First-principles data

compound; space group; system; theory; remark; result
C; Fd-3m; Ga on C's site at the intrinsic stacking fault on (111), charge 0, with its carrier, as in a heavily doped crystal; PBEsol on rescaled r2SCAN geometries (VASP); not checked against measurements; segregation energy at the site closest to the fault plane (negative = bound) -0.636 eV
SrF2 in its bulk form; Fm-3m; etch reaction SrF2(s) + 2 NH3(g) → SrF2(NH3)2(g); ωB97M-V//r2SCAN+rVV10; only r2SCAN+rVV10 has a lab check's verdict; energy of the overall reaction per atom removed 2.96 eV
α-cristobalite SiO2(101) with 4.9 OCH3 per nm²; -; "C atom (in CO; bonded to O, and to O and C of the surface) of reacted CO (turned into C2H3O (with CH3 from the slab, on O)), coverage 0.61 per nm²"; r2SCAN on r2SCAN+rVV10 geometries; "other products may be lower; less sure, as electrons probably drifted into a level that the hole pulls down"; "Bader atomic charge q(C) in the core-hole final state, hole charge counted 0.51 e; ΔN_Bader of the adsorbate (core-hole state minus ground state, overestimates charge transfer) 1.23"
AlN(0001) surface with three F atoms per four surface Al atoms; -; "C atom (bonded to 3 H and In; C-In 2.11 Å) of intact adsorbed InMe3, coverage 1.00 per nm²"; HSE06 ΔSCF on r2SCAN+rVV10 geometries; "its lab check passed, but had no case like this; the slab has an unscreened polarization field; partly dissociated, with a bond stretched by over 18%; the slab's own field lowers the top's lines by roughly 0.55 eV against the substrate's; at best metastable, as a reacted form is lower; a bond of the surface opens"; E_B(C 1s) (adsorbate-free surface E_vac = 0, calibrated to one experimental line) 290.74 eV
elementary step Ru(CH2CHCHCH2)(CO)3* → Ru(CO)3* + CH2CHCHCH2* over Ru(0001) in the presence of 7.5 preadsorbed CO species per nm²; -; 1.59 nm² cell; rev-vdW-DF2; "this method missed its lab check on clean surfaces' barriers; the saddle has no imaginary mode on a rigid slab"; "reaction barrier measured from the adsorbed reactant 1.42 eV; transition-state energy referenced to the vapour-phase reactant -1.72 eV"
O-vacancy defect near the interface between Al2SiO5 and GaN(0001); -; 2.5 Å into the amorphous Al2SiO5 from interface 2, the N face, (000-1), of GaN against Al2SiO5, at a site bonded to 1 Al + 1 Si; hybrid DFT (HSE06); "one site in one model; a metastable level; not converged with the cell's size; this method missed its lab check"; "Fermi level position above the GaN VBM where the stable charge state changes between +1 and 0 2.05 eV; CTL (+1/0) depth below the GaN CBM 1.16 eV; thermodynamic transition level ε(+1/0) relative to the valence band maximum of amorphous Al2SiO5 2.96 eV; separation between the amorphous Al2SiO5 conduction-band edge and the +1/0 trap level, E_C − E_t 2.75 eV"
conversion of adsorbed Rh(acac)3 into adsorbed Rh(acac)2 plus adsorbed acac on Rh(111) covered beforehand with 1.3 acac per nm²; -; 1.57 nm² cell, acac: acetylacetonate; harmonic transition-state theory on RPBE//rev-vdW-DF2; "any barrier to entering the layer is left out; DFT didn't follow the whole path; may be too fast, as any rise to the separated fragments isn't counted; further bonds break past the saddle"; decadic logarithm of the reactive sticking coefficient at 300 °C in the absence of blocking by the layer -45.2
clean Au(111); -; ordered monolayer of the phosphonic acid C6H2F5O3P (R-PO(OH)2 → RPO3H* + ½ H2, R = pentafluorophenyl), 3.43 molecules per nm², 2 per cell; optB88-vdW on rev-vdW-DF2 geometries; "not checked against measurements; noisy by about 0.05 eV; without the herringbone reconstruction"; substrate workfunction (WF) before SAM deposition 5.49 eV
bare NiAl(110); -; ordered monolayer of the thiol C12H10S (R-SH → RS* + ½ H2, R = biphenyl-4-yl), 4.33 molecules per nm², 2 per cell; rev-vdW-DF2; "this kind of calculation missed its lab check; such tilts were far too large"; average tail tilt angle from the surface normal 24 deg
SiO2 on Si(001) under 1.5% biaxial compression; -; "Si atom (bonded to 3 Si at 2.34 to 2.37 Å; 2.2 Å from the defect's centre; 3.3 Å into the Si from the interface) at a Si vacancy (charge 0; 2.1 Å into the Si from the interface) in a stack"; HSE06 ΔSCF; "atoms' shifts narrowly missed their lab check; one small model of the interface; the frozen core made Si's shifts 12% too large in test molecules"; Si 2p CLS vs. the same atom with the defect absent -1.04 eV
non-crystalline In-Zn oxide of metal composition In:Zn = 1:2; -; 24 In atoms, defect-free, quenched sample 5; LAK on r2SCAN geometries; "such values missed their lab check, which had only other elements; a learned potential made the glass"; "average magnitude of the ¹¹⁵In quadrupole coupling constant C_Q over all In atoms 186 MHz; mean absolute ¹¹⁵In quadrupolar coupling constant C_Q over the 3 sites coordinated by 4 O atoms 205 MHz; mean absolute ¹¹⁵In quadrupolar coupling constant C_Q over the 7 sites coordinated by 5 O atoms 227 MHz; mean absolute ¹¹⁵In quadrupolar coupling constant C_Q over the 14 sites coordinated by 6 O atoms 162 MHz"
MgZnO2 (Pmc2₁) containing 6.6×10²⁰ cm⁻³ Mo dopants on Mg sites (Mo occupancy of 3.12% of the Mg sites); -; ordered alloy, periodic array of neutral dopants, at the undoped r2SCAN lattice, site symmetry 1, no spin-orbit coupling; DFT (r2SCAN); "not checked against measurements; another form is close in energy, and other methods may prefer it"; "first moment of the lowest majority-spin Mo d conduction-band level above the VBM 2.65 eV; onset of the lowest majority-spin Mo d-derived states in the conduction band above the VBM 2.51 eV; maximum energy of the lowest majority-spin Mo d-like conduction-band resonance above E_VBM 2.80 eV; electron filling of the lowest-lying majority-spin molybdenum d level within the conduction band 100 %; localisation on the Mo atom of the lowest majority-spin Mo d band in the conduction band 67 %"
Al vacancy with added H near the amorphous Al2O3/amorphous InGaZnO4 interface; -; 1.8 Å into the amorphous Al2O3 from interface 1; hybrid DFT (HSE06); "one site in one model; includes a wider rearrangement of the stack; not checked against measurements"; E_b (positive if bound) vs. interstitial H 5.2 Å into amorphous Al2O3, E_F at the conduction band minimum of amorphous InGaZnO4 1.23 eV
a-InGaZnO (In:Ga:Zn = 3:2:1); -; "H atom (of a hydroxyl; nearest O at 1.027 and 1.48 Å; its O has Ga at 1.86 Å (which has 4 O), In at 2.21 Å (6 O)) at interstitial H (charge -1; as a hydroxyl; nearest metals Ga at 2.3 Å, Zn at 2.6 Å, In at 2.7 Å, Ga at 2.7 Å and Ga at 3.0 Å)"; DFT (r2SCAN); "such values missed their lab check, which had only other elements; a learned potential made the glass; it may ionize in a larger cell; metals trap two of the electrons, and in HSE06 such forms are almost never as stable as charge +1"; "C_Q (e²qQ/h) of ²H 0.139 MHz; asymmetry parameter of the nuclear quadrupole interaction 0.10"
wurtzite ZnO; P63mc; Rh on Zn's site, charge +1, spin 1, about C3v symmetry, nucleus: O with 3 Zn at 2.01 Å and 1 Rh at 2.07 Å, 2.07 Å from the atom with the most spin; hybrid DFT (HSE06); -; "isotropic hyperfine parameter a for ¹⁷O -0.28 MHz; ¹⁷O anisotropic HFCC A_aniso (A∥ = A_iso + 2A_aniso) 1.45 MHz; nuclear quadrupole coupling constant of ¹⁷O -3.43 MHz; nuclear quadrupole coupling asymmetry η 0.00; Voronoi atomic spin population ρ -0.002 electrons; p contribution to the site's PAW-sphere spin magnetisation -0.007 electrons"
amorphous In-Ga-Zn oxide (In:Ga:Zn = 2:3:1); -; "O atom (bonded to 3 In and 1 Zn; 2.71 Å from the defect) at an O vacancy with one H 3.4 Å away (charge -1; as H on metal; the missing O was bonded to 2 In, 1 Ga and 1 Zn; the metals nearest to the vacant site are In at 1.5 Å, In at 1.8 Å, In at 2.6 Å, In at 2.8 Å and Ga at 3.4 Å)"; HSE06 on r2SCAN geometries; "such values missed their lab check; a learned potential made the glass; metals trap two of the electrons, and in HSE06 such forms are almost never as stable as charge +1"; nuclear quadrupole coupling constant C_Q of ¹⁷O -2.49 MHz
a-InGaZnO (In:Ga:Zn = 1:1:4); -; Zn atom (bonded to 4 O at 1.90 to 2.13 Å), defect-free, quenched sample 5; r2SCAN with semicore states; "such values missed their lab check; a learned potential made the glass"; ⁶⁷Zn quadrupole coupling C_Q (eQV_zz/h) 47.7 MHz
anatase titanium(IV) oxide; -; Co atom occupying a Ti lattice site, net spin 4 μB at charge -1 and 3 μB at charge -2; HISS; "the host also self-traps holes; such values missed their lab check"; "E_em^vert (h⁺ capture, initial q = -2) 1.65 eV; vertical photoionization energy for hole emission from charge state -1 3.64 eV"
hydroxylated monoclinic HfO2(001) (bridging OH density 7.6 nm⁻²); -; "band of the antisymmetric Hf-O stretch of O bonded to three Hf (the 3rd highest in wavenumber of 3 such; one mode per cell) at the reacting site after the step O-H* + O-HfCl3* → (O)2HfCl2* + HCl (earlier: HfCl4 binds at O-H and loses Cl as HCl; one surface proton had also moved), 1.1 nm² cell"; r2SCAN+rVV10; the product may have lower forms; "d_avg of the bonds involved in the stretching mode 1.997 Å; Cartesian harmonic force constant k coupling the two atoms along their bond 13.5 eV/Å²"
a-InGaZnO (In:Ga:Zn = 10:1:1); -; "O atom (bonded to 4 In; 3.72 Å from the defect) at interstitial H (charge -1; as H on metal; nearest metals Ga at 1.6 Å, In at 2.9 Å, In at 3.1 Å, Zn at 3.2 Å and In at 3.3 Å)"; LAK on r2SCAN geometries; "such values missed their lab check; a learned potential made the glass; the structure isn't a minimum in HSE06; usually not the lowest form at this charge"; nuclear quadrupole coupling constant C_Q of ¹⁷O 2.38 MHz
TiN(111)/o-Hf0.5Zr0.5O2/TiN(111) capacitor with 5.6 excess O atoms/nm²; -; "Hf atom (bonded to 6 O at 2.01 to 2.31 Å and 1 F at 2.08 Å; bonded to the added F; 2.7 Å into the orthorhombic Hf0.5Zr0.5O2 from the electrode's outer plane that the polarization points towards) at F on O's site (3.8 Å into the orthorhombic Hf0.5Zr0.5O2 from the electrode's outer plane that the polarization points towards) in a stack"; LAK ΔSCF on r2SCAN geometries; "atoms' shifts narrowly missed their lab check; one small model of the interface; the oxide has a head-to-head domain wall; a final state screened by an electron from the metal, up to 1 eV under the poorly screened one; the oxide's binding energies are probably too high"; Hf 4f chemical shift with respect to HfF4 vapour (solid's binding energy from the Fermi level, vapour's from the vacuum level) -8.06 eV
tetragonal dititanium nitride; P42/mnm; In atom occupying a Ti lattice site; DFT (r2SCAN); -; "magnetic moment on the In atom 0 μB; relaxation volume 6.4 Å3; nearest In–N separation 2.23 Å"
vacancy on the C site near the SiO2-on-4H-SiC(1-100) interface; -; 3.7 Å into the 4H-SiC from interface 1, at a site bonded to 4 Si, Fermi level at the VBM of 4H-SiC, against graphite; hybrid DFT (HSE06); "one site in one model; not checked against measurements"; "formation energy of the defect with charge q = +2 1.80 eV; formation energy of the defect with charge q = +1 3.12 eV; formation energy of the defect with charge q = 0 4.73 eV; formation energy of the defect with charge q = -1 7.46 eV; formation energy of the defect with charge q = -2 10.27 eV"
bare Mo(110); -; "band of the antisymmetric Mo-N stretch of N bonded to two C and two Mo (mixed with the skeletal bend at N bonded to two C and two Mo; one mode per cell) at the reacting site before the step NMe2* → MeN=CH2* + H* (earlier: NMe2 is adsorbed alone), 1.1 nm² cell"; DFT-PBEsol; such values missed their lab check in r2SCAN+rVV10; harmonic vibrational wavenumber ν̃ 386 cm⁻¹